Simulation summary

1. FeCaSrBaO6 (space group F-43m, cubic), Sc-on-Ca substitution, 1/4 substitution: r2SCAN meta-GGA density of states within about 0.4 eV of the Fermi level 0.322 states/eV per atom, spin polarisation near the Fermi level -76.17 %, net spin moment of the cell 15 μB, largest spin moment on one atom 2.389 μB
2. TaNb5Co7 (space group R3m): rVV10 density of states within about 0.4 eV of the Fermi level 1.279 states/eV per atom
3. BiMgS2Br (space group C2/m, monoclinic): HSE06 hybrid DFT theoretical smallest direct gap 3.133 eV
4. NiRh2Se6 (space group P-1, triclinic): MACE-MPA-0 (machine-learned potential) volume 19.4 Å³ per atom
5. SiSbTe3 (space group R-3): PET-MAD-S 1.6 (machine-learned potential) (remark: doubtful: it includes the strain energy of another functional's geometry) energy of formation -0.18 eV per atom
6. ordered Zr0.5Ti0.5Fe (110) (space group P4/mmm, tetragonal), t_film = 8.5 Å: HSE06 hybrid DFT work function 4.28 eV
7. Mo2WNb3 (100) (space group Cmmm, orthorhombic), t_film = 6.8 Å: HSE06 hybrid DFT theoretical band gap 0.00 eV
8. Sn2Mo2S5Se3 (space group Cm), sheet, 1 layer: HSE06+D3 (remark: doubtful) electron affinity 4.92 eV
9. YRh4Ga6 (space group P-6m2), Au substituting for Rh (10-fold site), 1 in 12: optPBE-vdW (remark: doubtful: it includes the strain energy of another functional's geometry) substitution energy 0.66 eV
10. BiNbO4 (bismuth niobate) (space group P-1, triclinic), Fe-on-Bi substitution (7-fold site), 1/4 substitution: r²SCAN+rVV10 net spin moment of the cell 5 μB, largest spin moment on one atom 3.962 μB
11. PtRu5 (space group P-62m, hexagonal), Au-on-Ru substitution (next to 3 Pt and 9 Ru), 1/30 substitution: optPBE-vdW density of states within about 0.4 eV of the Fermi level 1.003 states/eV per atom
12. MoNbTa2Se8 (space group P-6m2, hexagonal), Bi-on-Ta substitution, Bi doping level: 25%: SG4 density of states within about 0.4 eV of the Fermi level 0.527 states/eV per atom